Calculated properties

* orthorhombic Mg₆GaBi in Amm2: DFT (r2SCAN) DOS at E_F with SOC 0.31 per eV per atom